{"compound": "H abstraction from the hfac ligand, Rh(hfac)(CO)2* → Rh(CF3C(O)CC(CF3)O)(CO)2* + H*, on CH3-covered Rh(211) (5.6 nm⁻²)", "system": "1.78 nm² cell, hfac: hexafluoroacetylacetonate", "method": "optB88-vdW//rev-vdW-DF2", "remark": "the same calculation in rev-vdW-DF2 missed its lab check on clean surfaces' barriers", "activation energy from the adsorbed reactant [eV]": 1.09, "apparent activation energy relative to the gas-phase reactant [eV]": -0.74, "difference in gas-referenced transition-state energy between the covered and clean surfaces (covered − clean) [eV]": 1.83}
{"compound": "rock salt GaN with Mg on 25% of the cation sites and Ge on 25% of the cation sites", "system": "stress-free, one quasi-random Ga24Mg12Ge12N48 cell", "method": "r²SCAN+rVV10", "remark": "not checked against measurements", "lattice parameter a [Å]": 4.223}
{"compound": "a-In–Ga–Zn–O with cation ratio In:Ga:Zn = 5:1:6", "system": "O atom (neighbours Ga at 1.90 Å (which has 4 O), Zn at 2.01 Å (4 O), In at 2.08 Å (5 O), Zn at 2.18 Å (5 O)), defect-free, melt-quenched sample 5", "method": "HSE06 ΔSCF on r²SCAN geometries", "remark": "not checked against measurements; a learned potential made the glass", "ΔBE(O 1s) relative to the O mean in the defect-free film [eV]": 0.64}
{"compound": "SiH2F* scission to SiH2* + F* on Si-terminated ZrSi2 (021) (axis convention c < a < b)", "method": "RPBE//rev-vdW-DF2", "activation energy from the adsorbed reactant [eV]": 0.91}
{"compound": "monoclinic HfO2", "system": "Sn–C defect pair (Sn_Hf–C_O), O site type: 3 × Hf at mean 2.08 Å, spin polarization 2 μB at q = 0 and 1 μB at q = -1, metastable minimum used for q = -1", "method": "r²SCAN", "remark": "one charge is never the lowest (negative U); the spin is unsure; such barriers missed their lab check, and real ones can be far lower", "electron capture barrier E_b (classical, CCD, initial charge state q = 0) [eV]": 0.35, "E_b (Marcus), electron capture, q = 0 [eV]": 0.37}
{"compound": "monoclinic ZrO2", "system": "Y-for-Zr substitution, μ_tot(q = +1) = 2 μB, μ_tot(q = 0) = 1 μB, q = 0 in a metastable atomic configuration", "method": "HISS", "remark": "the same atoms are lower as another defect", "offset ΔQ of the potential energy curve minima for charge states +1 and 0 [amu^½ Å]": 4.79, "largest atom displacement on changing charge state, +1/0 [Å]": 0.35}
{"compound": "the reaction Ir(hfac)(CO)2* → Ir(CO)2* + hfac* on Ir(111) precovered with 11.2 Al per nm²", "system": "1.61 nm² cell, hfac: hexafluoroacetylacetonate", "method": "r²SCAN+rVV10//rev-vdW-DF2", "remark": "the same calculation in rev-vdW-DF2 missed its lab check on clean surfaces' barriers; the surface itself rearranges; the search may have missed a lower arrangement of the layer; the saddle is mainly another motion than the bond's breaking; it binds differently on the clean surface; the clean surface's value is doubtful; further bonds break past the saddle", "difference in gas-referenced transition-state energy between the covered and clean surfaces (covered − clean) [eV]": -3.49}
{"compound": "RuAl", "space_group": "Pm-3m", "system": "vacancy-mediated migration of Ir, substitutional on the Ru site, paired with a Ru vacancy, chemical potentials limited by the elemental phases or spontaneous vacancy formation, competing compounds neglected", "method": "optB86b-vdW on r²SCAN geometries", "remark": "the same calculation in r2SCAN missed its lab check; diffusion in real samples may be far faster", "Ru-rich activation energy for diffusion via equilibrium vacancies [eV]": 4.17, "Al-rich activation energy for diffusion via equilibrium vacancies [eV]": 2.91}
{"compound": "bare Mo(110)", "system": "C atom (bonded to 3 H and C) of intact adsorbed Pt(MeCp)Me3, coverage 0.89 per nm²", "method": "r²SCAN on r²SCAN+rVV10 geometries", "remark": "partly dissociated, with a bond stretched by over 18%", "Bader effective charge of carbon in the ground state [e]": 0.01, "C Bader charge (core-hole state, incl. hole charge) [e]": -1.14, "Bader electrons gained by the adsorbate upon core-hole creation (overestimates the charge transfer)": 0.63}
{"compound": "the reaction SiH3N(CH3)2* → N(CH3)2* + SiH3* on Si-terminated tetragonal WSi2(112) precovered with 14.5 Si per nm²", "system": "1.24 nm² cell", "method": "harmonic transition-state theory on rev-vdW-DF2", "remark": "this method missed its lab check on clean surfaces' barriers; the search may have missed a lower arrangement of the layer; may be too fast, as any rise to the separated fragments isn't counted", "log10(k_f/s⁻¹) at 200 °C": 7.8, "log10(k_f/s⁻¹) at 300 °C": 8.6, "log10(k_f/s⁻¹) at 400 °C": 9.2, "reactive sticking coefficient at 300 °C (log10)": -0.4}
{"compound": "hexagonal La2O3", "system": "H–Ge defect pair (H_i–Ge_La), charge +2, C1 symmetry, local vibrational mode: the highest of 3 found about its light atoms, mainly a stretch of O-H", "method": "HSE06 at r²SCAN's lattice", "remark": "rough, as the stretch pulls hard on its neighbours", "harmonic vibrational frequency [cm⁻¹]": 3575}
{"compound": "a-In–Ga–Zn–O with cation ratio In:Ga:Zn = 1:1:4", "system": "Zn atom (bonded to 4 O; 3.71 Å from the defect) at an O vacancy (charge 0; the missing O was bonded to 4 Zn; nearest metals Zn at 1.6 Å, Zn at 1.7 Å, Zn at 1.8 Å, Zn at 1.8 Å and Ga at 3.5 Å)", "method": "HSE06 on r²SCAN geometries", "remark": "such values missed their lab check; a learned potential made the glass", "⁶⁷Zn C_Q [MHz]": -19.9}
{"compound": "low-density a-InGaZnO4 (ρ = 5.53 g/cm³)", "system": "O atom (bonded to 2 In and 1 Ga; 3.53 Å from the defect) at an O vacancy holding one H (charge -1; as H on metal; the missing O was bonded to 3 In and 1 Zn; nearest metals Zn at 2.1 Å, In at 2.3 Å, In at 2.5 Å, In at 2.5 Å and In at 2.8 Å)", "method": "HSE06 on r²SCAN geometries", "remark": "such values missed their lab check; a learned potential made the glass; it may ionize in a larger cell; metals trap two of the electrons, and in HSE06 such forms are almost never as stable as charge +1", "¹⁷O QCC (C_Q) [MHz]": 4.83}
{"compound": "2-atom Fe nanocluster on adsorbate-free beta-Si3N4(0001)", "system": "lowest-energy structure found, unreacted with the surface", "method": "GGA-PBEsol", "remark": "the same calculation in r2SCAN+rVV10 missed its lab check; the surface is metastable, as it has a lower form", "cluster binding energy per atom vs. separated adatoms on the surface (positive = bound) [eV]": -0.12, "adatom detachment energy (one atom, final state an isolated adatom) [eV]": -0.25, "E/atom above the bulk metal [eV]": 0.63, "energy released per atom on forming the adsorbed cluster from free gas-phase atoms (positive if exothermic) [eV]": 5.02}
{"compound": "IrCl(CO)3 adsorbed on Si-terminated IrSi(011) (axes b < a < c) carrying 10.2 preadsorbed H per nm²", "system": "simulation cell of 1.57 nm² in the surface plane", "method": "RPBE//rev-vdW-DF2", "remark": "the same calculation in rev-vdW-DF2 missed its lab check on clean surfaces; the layer rearranges into a higher form than its reference, and a lower one may exist", "adsorption energy E_ads (negative = bound) [eV]": -0.49}
{"compound": "bare Si(111), with adatoms and rest atoms (2×2)", "system": "C atom (bonded to H, C and N; one of 2 alike) of intact adsorbed pyridine, coverage 0.65 per nm²", "method": "r²SCAN on r²SCAN+rVV10 geometries", "remark": "the real surface's full reconstruction is left out", "Bader effective charge of carbon in the ground state [e]": 0.30}
{"compound": "detachment of the CCHCHCHCH ring from Ru(cyclo[CCHCHCHCH])(C2H5)(CO)2* on Ru(10-11), with the ring and Ru(C2H5)(CO)2 both remaining adsorbed", "method": "harmonic transition-state theory on r²SCAN+rVV10//rev-vdW-DF2", "remark": "the same calculation in rev-vdW-DF2 missed its lab check on barriers", "log10 of the reverse rate constant in s⁻¹ at 300 °C, per site at unit coverages": 4.9}
{"compound": "fourth first-order saddle point for hydrolytic rupture of the Si-N bond of the Si(OH)3-NHSi(NH2)3 cluster (a model of silicon nitride), assisted by H3PO4, in aqueous solution", "system": "3 further explicit waters, etchant at 1 mol/L, associative path; at this point: Si-N breaks and H transfer", "method": "ωB97M-V/SMD//B3LYP-D4", "WBI(Si–N_leaving)": 0.23, "IAO atomic charge at the Si centre [e]": 1.87, "q_IAO(leaving N) [e]": -0.98}
{"compound": "gaseous i-Si4H10", "system": "name: isotetrasilane", "method": "G0W0@ωB97X-D3(BJ)//ωB97X-D3(BJ)", "binding energy of the occupied level numbered 1 from the HOMO, degenerate sets counted once [eV]": 10.1, "binding energy of the occupied level numbered 2 from the HOMO, degenerate sets counted once [eV]": 11.6, "binding energy of the occupied level numbered 3 from the HOMO, degenerate sets counted once [eV]": 12.6, "binding energy of the occupied level numbered 4 from the HOMO, degenerate sets counted once [eV]": 12.8, "binding energy of the occupied level numbered 5 from the HOMO, degenerate sets counted once [eV]": 13.1, "binding energy of the occupied level numbered 6 from the HOMO, degenerate sets counted once [eV]": 15.8}
{"compound": "Cu", "space_group": "Fm-3m", "system": "ordered alloy with Zn substituting for 1 of 16 Cu atoms, neutral Im-3m Cu15Zn cell, [110] uniaxial tensile loading, all other stresses relaxed to zero", "method": "r²SCAN", "elastic strain energy per atom under a tensile strain of 1% [meV per atom]": 0.5, "elastic strain energy per atom under a tensile strain of 2.5% [meV per atom]": 2.9, "elastic strain energy per atom under a tensile strain of 5% [meV per atom]": 9.9, "elastic strain energy per atom under a tensile strain of 6.2% [meV per atom]": 14.2, "elastic strain energy per atom under a tensile strain of 7.5% [meV per atom]": 18.6, "elastic strain energy per atom under a tensile strain of 8.1% [meV per atom]": 20.8}
{"compound": "OH-terminated α-cristobalite SiO2(101) with 4.9 OH nm⁻² as single silanols", "system": "reaction O-SiH(NMe2)2* + Me2NNH2 → O-SiH(NMe2)(NHNMe2)* + HNMe2 (co-reactant's ligand exchange; following O-H* + SiH(NMe2)3 → O-SiH(NMe2)2* + HNMe2; the grafted Si is bonded to one O of the surface), periodic cell with a 1.63 nm² cross section", "method": "HSE06-D3(BJ)//r²SCAN+rVV10 with a ωB97M-V cluster correction", "remark": "r2SCAN+rVV10 missed its lab check on barriers; a higher saddle may lie on the way", "intrinsic activation energy (adsorbed state to transition state) [eV]": 1.32, "transition state energy E_TS referenced to the non-interacting reactants [eV]": 0.21, "reverse energy barrier from the product state before desorption [eV]": 0.99}
{"compound": "diffusion of the pair of substitutional Si and a vacancy on Al sites along the coincidence interface of Al3Sc(111) with O-terminated α-quartz SiO2(0001)", "system": "matched at 3:4 surface cells, rotated by 30°, SiO2 strained by 1.7% and 1.7%", "method": "GGA-PBEsol", "remark": "the same calculation in r2SCAN missed its lab check; an idealized interface; a lower structure may exist", "defect segregation energy with respect to bulk Al3Sc (negative = bound) [eV]": -1.81}
{"compound": "gas-phase reaction HfF4 + CH3SH → Hf(CH3S)F3 + HF", "method": "collision-limit rate theory on ωB97M-V//ωB97X-D3(BJ)", "remark": "this method missed its lab check on rates; no saddle was found, and the real rate may be far lower", "log10 of an upper limit on the reaction probability per collision at 100 °C in the high-pressure limit": -13.6, "log10 of an upper limit on the reaction probability per collision at 200 °C in the high-pressure limit": -10.8, "log10 of an upper limit on the reaction probability per collision at 300 °C in the high-pressure limit": -9.0, "log10 of an upper limit on the reaction probability per collision at 400 °C in the high-pressure limit": -7.7}
{"compound": "SiH3SiH2SiH2* on Mo3Si(110) (Si-terminated) with 5.9 I per nm² pre-adsorbed", "system": "simulation cell of 1.35 nm² in the surface plane", "method": "r²SCAN+rVV10//rev-vdW-DF2", "remark": "the same calculation in rev-vdW-DF2 missed its lab check on clean surfaces", "formation energy relative to SiH4(g) and H2(g) [eV]": 0.35}
{"compound": "hexagonal GaN", "system": "F–P defect pair (F_i–P_N), μ_tot(q = +2) = 1 μB, μ_tot(q = +1) = 0 μB, q = +1 in a metastable atomic configuration", "method": "HISS", "remark": "it has rearranged away from the named sites; one charge is never the lowest (negative U); this method missed its lab check", "(+1/+2) defect level above the top of the valence band [eV]": 2.03, "(+1/+2) defect level below the bottom of the conduction band [eV]": 2.02}
{"compound": "2H-AlN", "system": "Zr–Zn defect pair (Zr_Al–Zn_Al), charge +1, spin 1/2, about Cs symmetry, nucleus: N with 4 Al at 1.89 to 1.90 Å, 2.92 Å from the atom with the most spin", "method": "r²SCAN on HSE06 geometries", "remark": "in a test radical the isotropic part was over 25% off the all-electron value", "¹⁴N Fermi contact hyperfine constant [MHz]": 3.62, "dipolar hyperfine coupling T of ¹⁴N (A∥ = A_iso + 2T) [MHz]": 2.81}
{"compound": "a-In–Ga–Zn–O with cation ratio In:Ga:Zn = 10:1:1", "system": "In atom (bonded to 6 O; 3.84 Å from the defect) at interstitial H (charge +1; as a hydroxyl; nearest metals In at 2.6 Å, Ga at 2.7 Å, In at 2.7 Å, In at 3.3 Å and In at 3.4 Å)", "method": "r²SCAN", "remark": "not checked against measurements; a learned potential made the glass; includes a lasting rearrangement of the glass; without the cell's charged background, about 0.2 eV higher per unit of positive charge; with the core hole its sign may differ", "In 1s BE shift (initial state only) vs. mean In BE of the defect-free film [eV]": -0.36, "In 1s BE shift (initial state only, same atom, defective minus pristine) [eV]": 0.05}
{"compound": "SiH3N(CH3)2* dissociation into SiH2N(CH3)2* and H* on Si-terminated NbSi2(10-12) with 6.5 preadsorbed Br atoms per nm²", "system": "simulation cell of 1.53 nm² in the surface plane", "method": "rev-vdW-DF2", "remark": "the surface itself rearranges; the layer rearranges into a higher form than its reference, and a lower one may exist; getting through the layer probably has a higher barrier", "transition-state Si–H bond length for the bond being broken [Å]": 2.06, "imaginary frequency of the transition state (magnitude, rigid slab) [cm⁻¹]": 180, "net atomic Bader charges summed over the adsorbate in the transition state [e]": -0.61, "ZPE(TS) − ZPE(reactant state) [eV]": -0.01}
{"compound": "AlP (F-43m) at a substitutional Zn doping level of 7.6×10²⁰ cm⁻³ (Al-site dopant fraction x = 3.12%)", "system": "periodic neutral impurities, r2SCAN lattice of the undoped host, spin-orbit coupling neglected", "method": "r²SCAN", "remark": "the same calculation in HSE06 missed its lab check", "optical effective mass m*_opt (undoped host, rigid bands, same hole concentration) [mₑ]": 0.642, "unscreened Drude plasma frequency of the pure host with equivalent rigid-band hole doping [eV]": 1.28}
{"compound": "first transition state in the aqueous cleavage of the Ge-Ge bond of Ge(GeH3)2(OH)-GeH3 (a cluster model of germanium) by water (helped by NH3)", "system": "3 further explicit waters, etchant at 1 mol/L, associative path; at this point: Ge-O forms and H transfer", "method": "ωB97M-V/SMD//B3LYP-D4", "Ge-Ge WBO (bond to leaving group)": 0.96, "IAO atomic charge at the Ge centre [e]": 0.44, "q_IAO(leaving Ge) [e]": 0.26, "Wiberg bond order of the Ge–O bond being formed": 0.16}
{"compound": "ordered Hf0.5Zr0.5O2", "space_group": "Pc", "system": "La–F defect pair (La_Hf–F_O), polar orthorhombic phase, Hf and Zr in alternate (001) planes, charge +1, spin 1/2, on the O site with 1 Hf and 2 Zr at a mean 2.11 Å, about C1 symmetry, nucleus: Zr with 7 O at 2.01 to 2.35 Å, 2.11 Å from the atom with the most spin", "method": "PBEsol on HSE06 geometries", "remark": "a lower, rearranged state exists; the isotropic part lacks core polarization", "⁹¹Zr anisotropic hyperfine coupling constant b (A∥ = a + 2b) [MHz]": 0.68}
{"compound": "reaction Al(EtCp)(CH3)2* → Al(CH3)2* + (EtCp)* on Al-terminated NiAl(100)", "method": "harmonic transition-state theory on RPBE//rev-vdW-DF2", "remark": "no saddle, as the path falls straight to the products", "log10 of the reverse rate constant in s⁻¹ at 300 °C, per site at unit coverages": 4.0, "reactive sticking coefficient at 300 °C (log10)": 0.0}